Computed values

[HSE06 on r2SCAN geometries] glassy InGaZnO4, O atom (bonded to 2 In and 2 Ga at 1.96 to 2.34 Å), quenched structure 5, no defects (remark: such values missed their lab check; a learned potential made the glass): quadrupole coupling C_Q of ¹⁷O = 2.85 MHz